First-principles data

1. La₃As₂S [P3̄m1, trigonal], (101̄0) facet, 11.1 Å film: r²SCAN+SOC electronic density of states near the Fermi level (within about 0.2 eV) 0.612 states/eV per atom
2. TiTa₅Al₂C₄ (titanium tantalum aluminum carbide) [P3m1, trigonal], point defect Hf_Ti, 1 in 4: r²SCAN-L (remark: doubtful: it includes the strain energy of another functional's geometry) substitutional energy 0.17 eV
3. infinite-layer CaCuO₂, point defect Zn_Cu, 1 in 8: HSE06 electronic density of states near the Fermi level (within about 0.4 eV) 0.130 states/eV per atom
4. SrNi₄P₂ (strontium nickel phosphide) [P4₂/mnm, tetragonal]: LDA electronic density of states near the Fermi level (within about 0.4 eV) 0.746 states/eV per atom
5. BaCu [R-3m], Y substituting for Ba, 1 in 14: r²SCAN lattice constant a 4.417 angstrom, unit-cell edge length c 24.83 angstrom, mean distance between the dopant and its 6 nearest neighbours 2.935 angstrom, volumetric strain based on volume per atom -2.445 %
6. Li₂UN₂ (lithium uranium nitride) [P3̄m1, trigonal], (101̄1) facet, 10.5 Å film: SCAN+rVV10 electronic density of states near the Fermi level (within about 0.2 eV) 0.744 states/eV per atom, electron spin polarization in an energy window around EF 99.94 %, maximum site-projected spin moment 1.927 Bohr magnetons
7. Tl₂AlGaSe₄ (thallium aluminum gallium selenide) [I4̄2m, tetragonal]: r²SCAN+rVV10 Debye temperature ΘD from the average sound velocity 181.9 K
8. IrSnSe₄ (iridium tin selenide) [C2/m, monoclinic], 2D slab, 1 layer: r²SCAN+D3(BJ)-ATM electronic density of states near the Fermi level (within about 0.2 eV) 0.805 states/eV per atom